Calculated properties

initially bare Si(111), with adatoms and rest atoms (2×2), after adsorbing 0.7 HCl per nm², 1.53 nm² cell
functional: RPBE//r2SCAN+rVV10
remark: a rebuilt layer, which a real surface needn't reach; r2SCAN+rVV10 missed its lab check on level shifts
vacuum-level shift ΔE$_{vac}$ from the unmodified surface, with the slab-interior potential as reference: 0.07 eV

underdense amorphous InGaZnO$_{4}$ of density 4.75 g/cm³, O atom (of those within 4 Å) whose 1s level changes most at an O vacancy holding one H (charge -1; with two electrons trapped on metals)
functional: r2SCAN ΔSCF
remark: not checked against measurements; a learned potential made the glass; without the cell's charged background, about 0.2 eV higher per unit of positive charge; most sites may ionize in a larger cell; some sites aren't minima in HSE06; some sites include a lasting rearrangement of the glass; most sites are probably less stable than at charge +1
average O 1s binding energy shift of 26 sites with respect to the O average in the defect-free film: -0.63 eV
E$_{b}$(O 1s, lowest of 26 sites) − E$_{b}$(O 1s, defect-free film mean): -1.39 eV
O 1s chemical shift with respect to the average O 1s binding energy in the defect-free film, highest of 26 sites: 0.18 eV
average O 1s BE shift for the 3 sites with 2 In and 1 Ga nearest neighbors (vs. the O mean in the defect-free film): -0.41 eV
O 1s XPS binding-energy shift from the element's average in the defect-free film (mean over the 3 sites with a bonding environment of 2 In, 1 Ga and 1 Zn): -0.49 eV

magnesium impurity at the CSL Σ3 (111)[1$\bar{1}$0] symmetric tilt boundary in face-centred cubic rhodium, one segregated atom for every 0.75 nm² of boundary
functional: DFT-r2SCAN
remark: this method missed its lab check
solute binding energy at the most stable site relative to a substitutional site in bulk Rh, negative if bound: -0.10 eV

the reaction Si3H8* → SiH3SiH2* + SiH3* on Si-terminated NiSi2(111) precovered with 15.6 Ni per nm², 1.15 nm² cell
functional: harmonic transition-state theory on optB88-vdW//rev-vdW-DF2
remark: the same calculation in rev-vdW-DF2 missed its lab check on clean surfaces' barriers; an adsorbate has partly split; it may split as it lands; the barrier may be far too high, as the path may not begin at the reactant's lowest pose; the saddle is mainly another motion than the bond's breaking
log10(k$_{1}$/s⁻¹), forward step, T = 200 °C: 5.1
log10(k$_{1}$/s⁻¹), forward step, T = 300 °C: 6.4
log10(k$_{1}$/s⁻¹), forward step, T = 400 °C: 7.4

Al$_{3}$Ti (I4/mmm, tetragonal), $\mathrm{I_{i}}$ diffusion, stable site: I in place of Al, Al pushed out, fastest path, close to isotropic, 1 bar partial pressure of both HI and H$_{2}$, dilute, no compound forming
functional: r2SCAN+rVV10 + harmonic transition-state theory on rescaled r2SCAN geometries and vibrations
remark: not checked against measurements; the lowest interstitial has a host atom off its site, which may take a high barrier to reach; a lower, broken-up form of the interstitial isn't counted; the small cell strains the saddle, raising its energy; one saddle of the network is mostly a move of host atoms, with an assumed prefactor; a lower path may have been missed; reaching this path from the most stable site may cost more
log₁₀[Φ/(atoms m⁻¹ s⁻¹)] at 100 °C: -83.0
log₁₀[Φ/(atoms m⁻¹ s⁻¹)] at 400 °C: -38.6
log₁₀[Φ/(atoms m⁻¹ s⁻¹)] at 800 °C: -18.0

thermal ALD of W on W(110) from WBr5, then O2, then CH3OH, doses: 10 Pa for 2 s then 100 Pa for 10 s then 100 Pa for 10 s, with 5 s purges
functional: a mean-field microkinetic model on RPBE//rev-vdW-DF2 (worse than guessing on published processes)
remark: this model missed its lab check; saturation is unsure, as dense layers rebuild the surface; no growth of W, with solid WO3 favoured; that may be false, as this functional puts deposition too far uphill
net per-cycle W growth at 100 °C: 0.00 atoms/nm²
net per-cycle W growth at 200 °C: 0.00 atoms/nm²
net per-cycle W growth at 300 °C: 0.00 atoms/nm²

Cu_i near the a-Al$_{2}$O$_{3}$/a-InGaZn$_{4}$O$_{7}$ interface, 1.8 Å inside a-Al$_{2}$O$_{3}$ from interface 1, O coordination number 4 (q = +3) and 4 (q = +1)
functional: DFT-r2SCAN
remark: one site in one model; shallow levels aren't counted
thermodynamically stable charge state for all Fermi levels in the gap of amorphous InGaZn$_{4}$O$_{7}$: 2 e

the reaction Zr(C2H5)Cp2Cl* + H* → ZrCp2Cl* + C2H6* on Al-terminated D023-ZrAl3(110)
functional: r2SCAN+rVV10//rev-vdW-DF2
remark: this method puts whole depositions too far uphill
energy change of the surface reaction, each species adsorbed on its own: -0.78 eV

amorphous oxide of In and Zn in the atomic ratio 1:3, O atom (bonded to 1 In and 3 Zn; 3.73 Å from the defect) at an O vacancy with one H 2.5 Å away (charge -1; as H on metal; the missing O was bonded to 1 In and 3 Zn; the metals nearest to the vacant site are Zn at 1.5 Å, Zn at 1.7 Å, In at 2.1 Å, Zn at 2.1 Å and Zn at 3.1 Å)
functional: DFT-r2SCAN
remark: such values missed their lab check; a learned potential made the glass; it may ionize in a larger cell; metals trap two of the electrons, and in HSE06 such forms are almost never as stable as charge +1
oxygen-17 quadrupolar coupling C_Q: 3.28 MHz
electric field gradient asymmetry parameter: 0.34

amorphous In-Zn oxide (In:Zn = 5:1), O atom (neighbours Zn at 2.01 Å (which has 3 O), In at 2.05 Å (6 O), Zn at 2.09 Å (4 O), In at 2.18 Å (6 O); 2.76 Å from the defect) at an O vacancy (charge 0; the missing O was bonded to 1 In and 2 Zn; nearest metals Zn at 1.6 Å, Zn at 1.6 Å, In at 1.8 Å, In at 3.1 Å and In at 3.6 Å)
functional: DFT-r2SCAN
remark: not checked against measurements; a learned potential made the glass; with the core hole its sign may differ
initial-state contribution to the O 1s binding energy shift from the average over O atoms in the defect-free film: -0.06 eV
O 1s binding energy shift in the initial-state approximation, relative to the same atom without the defect: 0.21 eV

CaAl$_{2}$ (Fd$\bar{3}$m, cubic), Al self-interstitial ($\mathrm{Al_{i}}$), interstitial void site, not a split interstitial, lowest-energy configuration found
functional: PBEsol + dilute-defect thermodynamics with r2SCAN vibrations
remark: not checked against measurements
log10 c$_{eq}$ (per lattice site) at 400 °C, stoichiometric composition: -18.0
base-10 logarithm of the equilibrium number of defects per lattice site at 400 °C in off-stoichiometric material with 0.2 at.% excess aluminum: -15.9
base-10 logarithm of the equilibrium number of defects per lattice site at 400 °C in off-stoichiometric material with 0.2 at.% excess calcium: -20.4

NbN (P$\bar{6}$m2, hexagonal), Ge dissolved, chemical-potential range limited by precipitation of the pure elements or by vacancies forming spontaneously, without other compounds as competing phases
functional: PBEsol on r2SCAN geometries
remark: the same calculation in r2SCAN missed its lab check; this route is in doubt
equilibrium E$_{a}$ for N-vacancy-assisted diffusion from the ground-state site, Nb-rich: 5.18 eV
equilibrium E$_{a}$ for N-vacancy-assisted diffusion from the ground-state site, N-rich: 12.54 eV